Simulation summary

Crystal	Symmetry	Functional	Onset of strong absorption (10 per μm) [eV]	Reflectance at 589 nm [%]	Refractive index at 589 nm	Extinction coefficient at 589 nm	Refractive index at 193 nm	Extinction coefficient at 193 nm
Ag2Zn2TeO6	C2/m	HSE06	4.729	10.77	1.977	0.000	2.279	0.959